MoRu2Zn in Fm-3m
functional: MACE-MPA-0 (machine-learned potential)
lowest optical phonon at the zone centre (negative if imaginary): 125.3 cm⁻¹

Pb₇SSe₅Te in No. 160, +1.5% uniaxial strain parallel to [0001]
functional: r2SCAN meta-GGA
volume: 29.9 Å³ per atom

Rh-Ni compound Rh₂Ni in No. 164
functional: PET-OMat-S (machine-learned potential)
volume: 13.1 Å³ per atom

Pu-Ga compound PuGa₂ in No. 191, +1.5% (112̄0) biaxial strain
functional: DFT (PBEsol)
lattice constant a: 4.551 Å
lattice constant c: 3.309 Å
density: 10.87 g/cm³
mean distance to the nearest neighbour: 2.754 Å
shortest distance from Ga to its first shell of neighbours: 2.593 Å
longest distance from Ga to its first shell of neighbours: 2.646 Å
lab value: unstrained PuGa2 (AlB2 type, P6/mmm): a = 4.248, c = 4.107 Å; unstrained PuGa2 (AlB2 type, P6/mmm): density 9.77 g/cm³ (X-ray)